Calculated properties

At the LAK on r2SCAN geometries level, an In atom (bonded to 5 O; 3.44 Å from the defect) at an O vacancy holding one H (charge +1; as H on metal; the missing O was bonded to 3 In and 1 Ga; nearest metals Ga at 1.8 Å, In at 2.2 Å, In at 2.5 Å, In at 2.8 Å and In at 3.6 Å) in amorphous In-Ga-Zn-O (In:Ga:Zn = 10:1:1) (remark: such values missed their lab check, which had only other elements; a learned potential made the glass; the structure isn't a minimum in HSE06) shows a ¹¹⁵In quadrupolar coupling constant C_Q of 167 MHz.
According to r2SCAN+rVV10, a surface Cu atom (bonded to 7 Cu, and to Cl and Mo of the adsorbate; 0.1 Å above the adsorbate-free surface's top heavy atom; one of 4 alike) beside the adsorbed product of the step MoCl5 → MoCl4* + Cl* on clean Cu(110) (coverage 0.93 per nm²) (remark: the product may have lower forms) has a min. Cu-Cu bond distance of 2.47 Å, a d_max(Cu–Cu) of 2.55 Å, a r(Cu_surf–Cl_ads) of 2.24 Å and a r(Cu_surf–Mo_ads) of 2.97 Å.